At the revPBE level, PbSrHfSnO6 [No. 123] (remark: doubtful: it includes the strain energy of another functional's geometry) shows a formation energy of -2.1 eV per atom.
According to PBEsol, ZnIn2S4 [I-4] has a formation energy of -0.7 eV per atom.